First-principles data

Co2 Ge2 Y1 (No. 139), silicon dopant on a germanium site, 1 in 10 / optB86b-vdW / density of states within about 0.4 eV of the Fermi level: 0.663 states/eV per atom
Cr1 V1 (No. 221) / BLYP / density of states within about 0.4 eV of the Fermi level: 0.984 states/eV per atom
Ge1 Si7 Ti8 (No. 10), arsenic dopant on a silicon site (site 5 of 5), 1 in 14 / PBE / density of states within about 0.4 eV of the Fermi level: 0.590 states/eV per atom
Mo2 Nb1 S8 W1 (No. 25), neutral tungsten-on-molybdenum antisite (site 2 of 2), 24-atom cell / GFN1-xTB (tight binding) / density of states within about 0.4 eV of the Fermi level: 0.380 states/eV per atom
C1 Hf2 N2 Ti1 (No. 139) / r2SCAN / density of states within about 0.4 eV of the Fermi level: 0.251 states/eV per atom
Al4 Co2 Ni1 Pt1 (No. 123) / PBE / density of states within about 0.4 eV of the Fermi level: 0.481 states/eV per atom
Hf1 N2 Zr1 (No. 187), carbon dopant on a nitrogen site (next to 6 Hf), 16.7% C / PBEsol / density of states within about 0.4 eV of the Fermi level: 0.263 states/eV per atom
As3 B2 Ga1 (No. 156), neutral fluorine in an interstitial position, 36-atom cell / r2SCAN / density of states within about 0.4 eV of the Fermi level: 0.058 states/eV per atom
6R-tantalum disulfide (No. 160), neutral boron in an interstitial position, 24-atom cell / r2SCAN / density of states within about 0.4 eV of the Fermi level: 0.388 states/eV per atom
Cd1 Li2 Pd1 (No. 225), antimony dopant on a palladium site, 1 in 8 / PBEsol / density of states within about 0.4 eV of the Fermi level: 0.281 states/eV per atom
Mo1 S4 Ta1 (No. 187), arsenic dopant on a sulfur site (next to 3 Ta), 1 in 16 / optB88-vdW / density of states within about 0.4 eV of the Fermi level: 0.371 states/eV per atom
ZrTi3Si4 (Pm), Mg substituting for Ti (site 2 of 3), 1 in 12 / r2SCAN / density of states within about 0.4 eV of the Fermi level: 0.402 states/eV per atom
Ni1 Pt1 Si2 (No. 6), germanium dopant on a silicon site (next to 2 Ni, 4 Pt and 5 Si), 16.7% Ge / r2SCAN / density of states within about 0.4 eV of the Fermi level: 0.279 states/eV per atom
Si3 Sn1 (No. 166), neutral native tin interstitial, 32-atom cell / WC / density of states within about 0.4 eV of the Fermi level: 0.165 states/eV per atom
hcp aluminum, neutral hydrogen in an interstitial position, 36-atom cell / WC / density of states within about 0.4 eV of the Fermi level: 0.404 states/eV per atom
Pb1 Pd6 Zn1 (No. 123) / r2SCAN / density of states within about 0.4 eV of the Fermi level: 0.766 states/eV per atom
WC-type zirconium monotelluride, titanium dopant on a zirconium site, 25% Ti / PBEsol / density of states within about 0.4 eV of the Fermi level: 0.337 states/eV per atom
C1 Si7 (No. 215), phosphorus dopant on a silicon site (next to 1 C), 1 in 28 / PBE / density of states within about 0.4 eV of the Fermi level: 0.119 states/eV per atom
Al10 Ba10 Bi1 In1 (No. 25), yttrium dopant on a barium site (next to 6 Al, 7 Ba, 2 Bi and 1 In), 5% Y / r2SCAN / density of states within about 0.4 eV of the Fermi level: 0.462 states/eV per atom
Hf3NbC4 (R-3m), S substituting for C (next to 6 Hf), 1 in 16 / PBE / density of states within about 0.4 eV of the Fermi level: 0.226 states/eV per atom
MnCo3B4 (Pm) / PBEsol / density of states within about 0.4 eV of the Fermi level: 0.637 states/eV per atom / spin polarisation near the Fermi level: -32.94 % / largest spin moment on one atom: 1.196 μB / energy of mixing from CoB and MnB in the Pnma structure: 44.99 meV/atom
TiCoNiAl (P4mm), W substituting for Ti, 25% W / PW91 / density of states within about 0.4 eV of the Fermi level: 0.806 states/eV per atom
SrEuSiGe3 (Imm2) / PBEsol / density of states within about 0.4 eV of the Fermi level: 1.145 states/eV per atom / spin polarisation near the Fermi level: 73.70 % / largest spin moment on one atom: 6.505 μB / energy of mixing from SrEuGe4 and SrEuSi4 in the I-4m2 structure: 5.062 meV/atom
Mo4IrPt3 (Pmm2), Ta substituting for Mo (site 4 of 4), 12.5% Ta / PBE (remark: doubtful: the average over energy may be far from the value at the Fermi level itself, and can even change the other way) / density of states within about 0.4 eV of the Fermi level: 0.606 states/eV per atom